DFT results

Calculations on zb-GaN:Sc with Sc on 12.5% of cation sites (stress-free, one quasi-random Ga42Sc6N48 cell) with r2SCAN+rVV10 (remark: not checked against measurements) yield a total energy relative to the wurtzite structure of 28.8 meV per formula unit.

Calculations on the transition state of the gas-phase reaction HfCpCl3 + Si(NH2)4 → Hf(NH2)CpCl2 + SiCl(NH2)3 (singlet path; second reactant: a molecular model of an amino group; surface modeled: silicon nitride) with ωB97X-D3(BJ) (remark: another of the model's groups binds in the highest saddle, which may lie too low) yield an unsigned imaginary frequency νi of 73 cm^-1, a length of the extra hafnium-nitrogen bond connecting the two reaction partners of 2.33 Å, an order of the additional hafnium-nitrogen bond between the two reacting species from Mayer analysis of 0.52 and a Σq_Hirshfeld (atoms of reactant 1) of -0.33 e.

With r2SCAN+rVV10, we obtain for Mg-doped tetragonal (P42/nmc) Hf0.5Zr0.5O2 with Mg on 3.12% of cation sites and compensating vacancies on 1.56% of O sites (clamped to the polar phase's (111) plane at +3% biaxial strain, in its own lowest orientation, one quasi-random Zr16Hf15MgO63 cell) (remark: the tetragonal cell is distorted, and is tetragonal only on average) a mean qB(Mg) of 1.77 e, a mean qB(Hf) of 2.73 e, a mean qB(Zr) of 2.69 e and a mean qB(O) of -1.36 e.

Calculations on H2 adsorbed on bare WC(0001), ending in W (0.88 nm² cell) with r2SCAN+rVV10 (remark: not checked against measurements) yield an adsorption energy of the intact molecule, negative when bound of -0.54 eV.

With PBEsol on HSE06 geometries, we obtain for interstitial F neighboring a missing Ga atom in wurtzite GaN [No. 186] (charge -1, spin 1/2, about C1 symmetry, nucleus: N with 4 Ga at 1.94 to 1.96 Å, 2.92 Å from the atom with the most spin) an isotropic ¹⁴N hfcc of 4.13 MHz, a ¹⁴N dipolar HFCC A_dip (A∥ = A_iso + 2A_dip) of 1.95 MHz, a ¹⁴N nuclear quadrupole coupling constant of -0.17 MHz and a spin-up minus spin-down electron count in the atom's Voronoi cell of 0.037 electrons.

Calculations on the gas-phase dissociation ScHEt2 → ScEt2 + H with r2SCAN-D4//ωB97X-D3(BJ) (remark: not checked against measurements) yield a 0 K bond dissociation energy of 3.20 eV.

Calculations on the gas-phase dissociation AlMe(OH)2 → AlMe(OH) + OH with CCSD(T)//ωB97X-D3(BJ) (remark: not checked against measurements) yield a 0 K bond dissociation energy of 5.59 eV.

With r2SCAN-D4//ωB97X-D3(BJ), we obtain for the gas-phase ion-pair formation e⁻ + FeH(CO)4 → FeH(CO)3⁻ + CO⁺ + e⁻ (remark: not checked against measurements; the double hybrid and the other functionals disagree; a ground state's spin is unsure) a thermochemical threshold at 0 K of 13.57 eV.

Calculations on the reaction Cl* + H* → HCl(g) (recombinative desorption) at the two atoms of one dimer (Ge-Cl and Ge-H) on 2×1-reconstructed Si(001), otherwise Cl-terminated (2.36 nm² cell) with rev-vdW-DF2//r2SCAN+rVV10 (remark: not checked against measurements) yield a reaction energy ΔEr to the isolated products of 1.75 eV, a reaction energy, final state = products on the surface before desorption of 1.33 eV and a desorption energy of the volatile product of 0.42 eV.

Calculations on gaseous BiI3 (name: bismuth triiodide) with B2GP-PLYP-D3(BJ)//ωB97X-D3(BJ) (remark: not checked against measurements) yield an ionization energy without geometry relaxation of 8.94 eV, an adiabatic ionisation energy to the rearranged cation of 8.73 eV and an AEA of 2.50 eV.

With r2SCAN + Landauer transport, we obtain for the hcp Ru(0001) / melt-quenched TaN (thickness ≈ 10 Å) / hcp Ru(0001) trilayer (the lowest in energy of 3 small samples, listed from the bottom up, close-packed rows parallel) (remark: this method missed its lab check on sharp joins of pure metals; a learned potential made the glass) a RA product of 4.86 fΩ m², an electron reflection coefficient R (mean) of 89.2 % and a Landauer G/A of 0.1834 ×10¹⁵ S/m².

Calculations on the reaction [Mg(H2O)6]²⁺ + NH3 ⇌ [Mg(NH3)(H2O)5]²⁺ + H2O in aqueous solution with LC-ωPBE-D3(BJ)/SMD//B3LYP-D4 with no outer waters (remark: the same calculation in ωB97M-V/SMD missed its lab check; the method's mean absolute error on like measurements is 8.8 log units) yield a binding constant expressed as log10 K at 25 °C of 2.4.

With LAK + Landauer transport, we obtain for the Σ7 (321)[-111] symmetric tilt grain boundary in CsCl-type NiAl (remark: the same calculation in r2SCAN missed its lab check on pure metals' clean boundaries) a RA product of 0.793 fΩ m², an electron reflection coefficient R (mean) of 45.2 % and a Landauer G/A of 0.5703 ×10¹⁵ S/m².

With PBEsol on HSE06 geometries, we obtain for a substitutional Zn impurity at the Si site in 4H-SiC (4H polytype, charge 0, spin 1, on the hexagonal site of Si, about Cs symmetry, nucleus: Si with 4 C at 1.87 to 1.90 Å, 3.71 Å from the atom with the most spin, mean of 2 alike) a spin-up minus spin-down electron count in the atom's Voronoi cell of 0.014 electrons.

Calculations on the exchange reaction TiF4(g) + SiH2I2(g) → TiF3I(g) + SiH2FI(g) with transition-state theory with Eckart tunneling on PW6B95-D3(BJ)//ωB97X-D3(BJ) (remark: not checked against measurements) yield a log₁₀ of the rate coefficient in cm³ molecule⁻¹ s⁻¹ at 100 °C in the high-pressure limit of -22.9, a log₁₀ of the rate coefficient in cm³ molecule⁻¹ s⁻¹ at 200 °C in the high-pressure limit of -21.1, a log₁₀ of the rate coefficient in cm³ molecule⁻¹ s⁻¹ at 300 °C in the high-pressure limit of -19.9 and a log₁₀ of the rate coefficient in cm³ molecule⁻¹ s⁻¹ at 400 °C in the high-pressure limit of -19.0.

With HISS, we obtain for a Ge vacancy near the SiO2/strained Si0.75Ge0.25(001) interface (in-plane lattice parameter of Si) (0.5 Å into the Si0.75Ge0.25 from interface 1, at a site bonded to 1 Ge + 3 Si, Fermi level at the VBM of Si0.75Ge0.25, against Ge) (remark: one site in one model; not checked against measurements) a formation energy of the -1 charge state of 2.55 eV.